Calculated properties

Crystal	System	Functional	Remark	Thermodynamic threshold energy at 0 K [eV]
dissociative electron ionisation of an isolated SiCl2I molecule into SiCl2⁺, atomic iodine and 2 outgoing electrons	-	CCSD(T)//ωB97X-D3(BJ)	not checked against measurements	10.92
gas-phase dissociative ionization e⁻ + IrCp(CO)(OH2) → Ir(CO)(OH2)⁺ + Cp + 2 e⁻	-	PBE0-D3(BJ)//ωB97X-D3(BJ)	not checked against measurements	10.50
gas-phase dissociative electron attachment e⁻ + MoCpCl2 → MoCl2⁻ + Cp	-	ωB97M-V//ωB97X-D3(BJ)	not checked against measurements	1.44
dipolar dissociation (DD) channel e⁻ + SnF2Br → Br⁻ + [SnF2]⁺ + e⁻ (gas phase)	-	r²SCAN-D4//ωB97X-D3(BJ)	not checked against measurements	8.88
gas-phase electron-impact dissociative ionization SF2Br + e⁻ → F⁺ + SFBr + 2e⁻	-	PBE0-D3(BJ)//ωB97X-D3(BJ)	not checked against measurements	19.63
gas-phase dissociative electron attachment e⁻ + MoCpCl(CO)2 → MoCp(CO)2 + Cl⁻	-	ωB97M-V//ωB97X-D3(BJ)	not checked against measurements; a ground state's spin is unsure	0.37
gas-phase ion-pair production with cation rearrangement (e⁻ + WCl5(SH) → WCl4(SH)⁺ + Cl⁻ + e⁻)	-	PBE0-D3(BJ)//ωB97X-D3(BJ)	not checked against measurements	6.46
gas-phase electron-impact dissociative ionization TaBr5 + e⁻ → Br⁺ + TaBr4 + 2e⁻	-	ωB97M-V//ωB97X-D3(BJ)	not checked against measurements	14.32
reaction CH2=NH(g) + e⁻ → H2CN(g) + H⁻(g)	parent molecule: methanimine	PBE0-D3(BJ)//ωB97X-D3(BJ)	not checked against measurements	2.99
dipolar dissociation (DD) channel e⁻ + WSCl → Cl⁻ + [WS]⁺ + e⁻ (gas phase)	-	ωB97M-V//ωB97X-D3(BJ)	not checked against measurements	8.69
gas-phase dipolar dissociation e⁻ + ScCl → Sc⁺ + Cl⁻ + e⁻	-	PBE0-D3(BJ)//ωB97X-D3(BJ)	not checked against measurements; a ground state's spin is unsure	7.46
the gas-phase dissociative ionization e⁻ + SnMe3Br → SnMe2Br + CH3⁺ + 2 e⁻	-	B2GP-PLYP-D3(BJ)//ωB97X-D3(BJ)	not checked against measurements	12.63
gas-phase dissociative electron attachment e⁻ + SiH(OMe) → SiH + OCH3⁻	-	ωB97M-V//ωB97X-D3(BJ)	not checked against measurements	3.20
gas-phase dissociative electron attachment e⁻ + Ga(SMe)3 → Ga(SMe)2 + SMe⁻	-	ωB97M-V//ωB97X-D3(BJ)	not checked against measurements	1.54
dissociative electron capture by gaseous ZrF2(OH)2 to form the ZrF2(OH)⁻ anion and neutral OH	-	ωB97M-V//ωB97X-D3(BJ)	not checked against measurements	4.76
the gas-phase dissociative electron attachment e⁻ + nHexNH2 → CH3CH2CH2CH2CH2⁻ + CH2NH2	parent molecule: hexylamine	PBE0-D3(BJ)//ωB97X-D3(BJ)	not checked against measurements	3.48
gas-phase dissociative ionization e⁻ + iPrNH2 → NHiPr + H⁺ + 2 e⁻	parent molecule: isopropylamine	PBE0-D3(BJ)//ωB97X-D3(BJ)	-	17.73
dipolar dissociation (DD) channel e⁻ + CH3CHFCH3 → H⁻ + [CH3CFCH3]⁺ + e⁻ (gas phase)	parent molecule: 2-fluoropropane	r²SCAN-D4//ωB97X-D3(BJ)	not checked against measurements	10.32
gas-phase dissociative electron attachment e⁻ + W(O)Me2 → W(O)Me + CH3⁻	-	ωB97M-V//ωB97X-D3(BJ)	not checked against measurements; a ground state's spin is unsure	3.26
the gas-phase dissociative ionization e⁻ + SH(NEtMe) → S(NEtMe) + H⁺ + 2 e⁻	-	ωB97M-V//ωB97X-D3(BJ)	not checked against measurements	16.37
the gas-phase dissociative ionization e⁻ + SiCl(OH)2 → Si(OH)2 + Cl⁺ + 2 e⁻	-	ωB97M-V//ωB97X-D3(BJ)	not checked against measurements	15.56
the gas-phase dissociative electron attachment e⁻ + SiHFBr2 → SiFBr2 + H⁻	-	B2GP-PLYP-D3(BJ)//ωB97X-D3(BJ)	not checked against measurements	3.28
the gas-phase dissociative electron attachment e⁻ + Si(NMe2)2(OMe) → Si(NMe2)(OMe) + NMe2⁻	-	PBE0-D3(BJ)//ωB97X-D3(BJ)	not checked against measurements	1.51
gas-phase dissociative electron attachment e⁻ + Cu(OH)(dmap) → Cu(OH) + dmap⁻	dmap: 1-dimethylamino-2-propoxo	ωB97M-V//ωB97X-D3(BJ)	not checked against measurements	1.46
dissociative electron attachment to gas-phase CFClBr2 yielding CFClBr⁻ + Br	-	r²SCAN-D4//ωB97X-D3(BJ)	not checked against measurements	0.26
the gas-phase dissociative electron attachment e⁻ + GaOBr → GaO⁻ + Br	-	r²SCAN-D4//ωB97X-D3(BJ)	not checked against measurements	0.75
dissociative electron attachment to gas-phase MoCl(NH2) yielding Mo(NH2)⁻ + Cl	-	PBE0-D3(BJ)//ωB97X-D3(BJ)	not checked against measurements	4.02
gas-phase ion-pair formation e⁻ + Cl2 → Cl⁺ + Cl⁻ + e⁻	parent molecule: chlorine	r²SCAN-D4//ωB97X-D3(BJ)	not checked against measurements	11.93
dipolar dissociation (DD) channel e⁻ + AlH2(NH3) → H⁻ + [AlH(NH3)]⁺ + e⁻ (gas phase)	-	B2GP-PLYP-D3(BJ)//ωB97X-D3(BJ)	not checked against measurements	8.41
gas-phase dissociative electron attachment e⁻ + AlMeCl2 → AlMeCl⁻ + Cl	-	CCSD(T)//ωB97X-D3(BJ)	not checked against measurements	3.53
gas-phase dissociative ionization e⁻ + WO2(OMe) → WO(OMe) + O⁺ + 2 e⁻	-	CCSD(T)//ωB97X-D3(BJ)	not checked against measurements; a large triples correction	20.73
dissociative electron attachment to gas-phase InCl2Br yielding InCl2⁻ + Br	-	ωB97M-V//ωB97X-D3(BJ)	not checked against measurements	-0.18